α-cristobalite SiO2(101) slab bearing 4.9 single silanols (≡Si-OH) per square nanometer of surface, band of the O-H stretch of weakly hydrogen-bonded OH bonded to Si (the higher in wavenumber of 2 such; 2 modes per cell) at the reacting site before the step Hf-O-H* + ZrCl4 → Hf-O-ZrCl3* + HCl (earlier: HfCl4 binds at O-H and loses Cl as HCl, then H2O replaces the grafted group's Cl with OH, releasing HCl (three times)), in-plane cell area of 1.6 nm² by rev-vdW-DF2 -> bond length averaged over the stretching bonds 0.976 Å
β-Si3N4(0001) with 6.0 NH2/nm² and 6.0 NH/nm², band of the C-C stretch of CH3 bonded to C (mixed with the rock of CH3 bonded to C; the higher in wavenumber of 2 such; 2 modes per cell) at the reacting site after the step N-H* + Hf(NEtMe)4 → N-Hf(NEtMe)3* + HNEtMe, in-plane cell area of 1.5 nm² by PBEsol (remark: the product may have lower forms) -> bond length averaged over the stretching bonds 1.528 Å